DFT results

Within scalar-relativistic Hartree-Fock, an isolated neutral C–Os atom pair (lowest electronic state found, relative to the separate atoms) (remark: not checked against measurements) is found to have an interaction energy at a separation of 0.2 Å of 7202.3 eV, an interaction energy at a separation of 0.25 Å of 4405.9 eV, an interaction energy at a separation of 0.3 Å of 2879.3 eV, an interaction energy at a separation of 0.35 Å of 1942.6 eV, an interaction energy at a separation of 0.4 Å of 1343.5 eV and an interaction energy at a separation of 0.45 Å of 954.7 eV.
the aqueous cleavage of the Si-O bond of Si(CH2SiH3)(OH)2-OSiH3 (a cluster model of a low-k film or a silane's monolayer) by water (3 further explicit waters, in pure water, associative path) was studied in ωB97M-V/SMD//B3LYP-D4 (remark: this method missed its lab check), where its Gibbs energy change ΔG for forming the prereaction complex from the separated reactants at 25 °C equals 13.1 kJ/mol, its G_rel of the intermediate (adduct, 25 °C, separated reactants as reference) equals 102.1 kJ/mol and its product-complex free energy at 25 °C, referenced to the free reactants equals 27.9 kJ/mol.
Within DD-PBE0 on HSE06 geometries, the Al-Ge pair (Al_Si–Ge_Si) in alpha-quartz silicon(IV) oxide (charge 0, spin 1/2, about C1 symmetry, nucleus: Si with 4 O at 1.59 to 1.62 Å, 3.5 Å from the atom with the most spin) (remark: HSE06, which gave the structure, may spread the hole too far; the isotropic part lacks core polarization) is found to have a Fermi-contact hyperfine coupling a for silicon-29 of 1.32 MHz and an axial component b of the ²⁹Si hyperfine tensor (A∥ = a + 2b) of -0.33 MHz.
Within LDA, Y-doped, O-deficient anatase TiO2 (2 Y_Ti + 1 V_O in 12 f.u.) (lowest arrangement found, stress-free, space group P1, the ideal anatase cell's axes a ≤ b) (remark: not checked against measurements) is found to have a length of lattice vector a of 3.760 Å, a lattice parameter b of 3.811 Å, a lattice constant c of 9.948 Å, a formula-unit volume of 35.63 Å3 and a max(abs(α − 90°), abs(β − 90°), abs(γ − 90°)) of 0.5 degrees.
Within ωB97M-V//r²SCAN+rVV10, the etch step (*AsF)(*F)GaF2 → the surface without it + GaF3(g) (GaF3 leaving; once the site has reacted with 3 F2) on clean GaAs(110) surface (1.35 nm² cell) (remark: not checked against measurements; the products lie above the transition state; the saddle covers only part of the step) is found to have an activation energy of 0.34 eV and an overall activation barrier including product desorption (maximum energy increase from any state to a subsequent one) of 1.45 eV.
P substituting for Al (P_Al) in wurtzite aluminium nitride (charge -2, P relaxed off the site, no free-carrier scattering, 1e20 defects/cm³) was studied in HSE06 (partly with r²SCAN force constants) + T-matrix and Boltzmann transport (remark: the same calculation in r2SCAN missed its lab check on dopants that give free carriers; the defect's scattering is probably a little low), where its κL (⊥ c, 300 K) equals 94.1 W/mK and its lattice thermal conductivity along the c axis at 300 K equals 103 W/mK.
CH3OH adsorbed on Co/Si-terminated CoSi(100) was studied in rev-vdW-DF2 (remark: this method missed its lab check), where its adsorption energy E_ads (negative = bound) equals -0.83 eV and its formation energy relative to CH4(g), H2O(g) and H2(g) equals 0.34 eV.
Within ωB97X-D3(BJ), gaseous GeCl(OEt)⁺ (doublet, cation of: chloro(ethoxo)germanium) is found to have a Hirshfeld charge on Ge of 0.76 e, a Hirshfeld charge on Cl of 0.08 e, a Hirshfeld group charge q(OEt) of 0.16 e, a Hirshfeld atomic spin population of germanium of 0.53, a Hirshfeld atomic spin population of chlorine of 0.20 and an OEt Hirshfeld spin population of 0.27.